{"formula": "TiW2Mn", "sg": "P4/nmm", "case": "+2.4% biaxial strain in the (001) plane", "xc": "MGGAC", "reflectance R at λ = 589 nm [%]": 55.62, "refractive index at a wavelength of 589 nm": 4.093, "k at 589 nm": 3.310, "refractive index at a wavelength of 193 nm": 1.184, "k at 193 nm": 2.976}
{"formula": "Cr4AuGeC2", "sg": "P-6m2", "xc": "HISS", "mean atomic volume [Å^3/atom]": 11.0}
{"formula": "Ni3Si", "sg": "Fm-3m", "xc": "MACE-MPA-0 (machine-learned potential)", "mean atomic volume [Å^3/atom]": 10.8}
{"formula": "Ba4Hf3O10", "sg": "I4/mmm", "case": "-3% uniaxial strain along [001], other dimensions held", "xc": "DFT-r2SCAN", "remark": "doubtful", "mh* (harmonic average over directions) [m0]": 1.499}
{"formula": "Mg2RhAl3", "sg": "R-3m", "case": "at 10 GPa", "xc": "DFT-r2SCAN", "bulk elastic modulus [GPa]": 141}
{"formula": "MgPbZn2Se2S2", "sg": "Cm", "case": "on the lattice of MgHgZn2Se2S2", "xc": "HISS+SOC", "theoretical lowest direct bandgap [eV]": 2.244}
{"formula": "ordered In0.75Ga0.25Se0.75S0.25", "sg": "Cm", "xc": "DFT (LDA)", "mh* (harmonic average over directions) [m0]": 0.203}
{"formula": "Al2PSb", "sg": "Pmc21", "xc": "DFT-HSE06", "cell length a [Å]": 4.095, "b-axis lattice constant [Å]": 7.109, "unit-cell edge length c [Å]": 6.740, "mass per unit volume [g/cm3]": 3.499, "mean nearest-neighbour (NN) spacing [Å]": 2.449}
{"formula": "Ca2MgGeN", "sg": "P4/mmm", "xc": "DFT-HSE06", "electronic DOS in a window of about ±0.2 eV centered on the Fermi energy [states/eV per atom]": 0.301, "G_Hill [GPa]": 53.24, "polycrystalline Young's modulus (Hill) [GPa]": 125.8, "elastic constant C11 [GPa]": 125.7, "elastic constant C12 [GPa]": 16.87, "elastic constant C13 [GPa]": 42.02}
{"formula": "TiTa2Al2", "sg": "P4/mbm", "xc": "MS-B86bl", "formation energy per atom [eV/atom]": -0.18}
{"formula": "Th4N2Bi2SO", "sg": "C222", "case": "+1.5% biaxial strain in the (100) plane", "xc": "DFT-HSE06", "theoretical lowest direct bandgap [eV]": 0.573, "E_strain [meV/atom]": 5.227, "average of the two in-plane principal stresses (tension taken as positive) [GPa]": 2.435}
{"formula": "Ti5Mn3", "sg": "P4/mmm", "xc": "PET-OMat-S (machine-learned potential)", "remark": "without LO-TO splitting", "maximum zone-center phonon frequency (no LO-TO splitting) [cm^-1]": 316}
{"formula": "ε-iron monosilicide", "sg": "P213", "case": "-1.5% biaxial strain in the (110) plane", "xc": "N12", "E_strain [meV/atom]": 7.841, "average of the two in-plane principal stresses (tension taken as positive) [GPa]": -7.562}
{"formula": "TaNi3AlGa", "sg": "P4mm", "xc": "PET-OMat-S (machine-learned potential)", "bulk elastic modulus [GPa]": 172}
{"formula": "CuAlW2O8", "sg": "P-3m1", "xc": "DFT-HSE06", "formation energy per atom [eV/atom]": -2.05}
{"formula": "Ta2TiWCo8", "sg": "P-4m2", "case": "at 2 GPa", "xc": "DFT-r2SCAN", "volumetric change [%]": -0.883}
{"formula": "Mg4Sc5Ni", "sg": "P4/mmm", "case": "-1% uniaxial strain along [001]", "xc": "DFT (LDA)", "mean atomic volume [Å^3/atom]": 20.3}
{"formula": "In2Se", "sg": "Fmm2", "case": "at 1.5 GPa", "xc": "DFT-PBEsol", "mean atomic volume [Å^3/atom]": 25.0}
{"formula": "CoGe2 (cobalt digermanide)", "sg": "Cmce", "case": "+3% biaxial strain in the (100) plane", "xc": "DFT-r2SCAN", "longest Co bond length in the first coordination shell [Å]": 2.505, "strain along the (100) plane normal [%]": -2.132}
{"formula": "CrAs2Se6", "sg": "R3", "case": "+1.6% biaxial strain in the (0001) plane", "xc": "DFT (LDA)", "remark": "doubtful: the run may have ended in a false, metastable or unconverged electronic or spin state", "electronic DOS in a window of about ±0.2 eV centered on the Fermi energy [states/eV per atom]": 1.131, "max. atomic spin moment ms [Bohr magnetons]": 0.000}
{"formula": "HfZr2S2Te4", "sg": "Cm", "case": "+1.2% biaxial strain in the (001) plane", "xc": "HSE06+D3(BJ)", "theoretical bandgap [eV]": 0.30}
{"formula": "SnS2", "case": "sheet, +1% biaxial strain in its plane", "xc": "HSE06@PBE", "CBM depth below vacuum [eV]": 4.98}
{"formula": "Ga2AlAs2Sb", "sg": "P3m1", "xc": "GAM", "G_Hill [GPa]": 33.22, "polycrystalline Young's modulus (Hill) [GPa]": 80.94, "elastic constant C11 [GPa]": 94.75, "elastic constant C12 [GPa]": 29.55, "elastic constant C13 [GPa]": 17.21, "elastic constant C33 [GPa]": 113.4}
{"formula": "LiMgPtSb", "sg": "F-43m", "xc": "DFT-r2SCAN", "bulk elastic modulus [GPa]": 94}